DFT results

Within DFT-r2SCAN, Ca2MgZn3Sn4 intermetallic [#115] is found to have a unscreened plasma energy of free electrons of 4.37 eV, a least unscreened plasma energy over polarisations of 1.36 eV, a lowest plasmon of 12.45 eV, a sunlight absorbed by an opaque piece of 43 %, a daylight through a 10 nm film of 15 % and a width of hyperbolic range of 0.70 eV.
Tl2Sr(SeO3)2 [C2/m] was studied in r2SCAN with spin–orbit coupling, where its valence spin splitting equals 0.00 meV, its valence spin splitting coefficient α equals 0.00 eV Å, its conduction spin splitting equals 0.00 meV and its conduction spin splitting coefficient α equals 0.00 eV Å.
Within DFT-r2SCAN, BaLa3(BO3)4 [#155] is found to have an electrons per atom (filled shells, Ba 5p) of 5.9, a band centre from the Fermi level (filled shells, Ba 5p) of -10.37 eV, an electrons per atom (filled shells, La 5d) of 1.1, a band centre from the Fermi level (filled shells, La 5d) of -2.96 eV, an electrons per atom (filled shells, La 4f) of 0.2 and a band centre from the Fermi level (filled shells, La 4f) of -1.80 eV.
Within r2SCAN+rVV10, cobalt iridium selenide (Co3IrSe8) [#12] is found to have a unscreened plasma energy of free electrons of 3.51 eV, a least unscreened plasma energy over polarisations of 2.71 eV, a lowest plasmon of 21.78 eV, a sunlight absorbed by an opaque piece of 46 %, a daylight through a 10 nm film of 30 % and a width of hyperbolic range of 0.00 eV.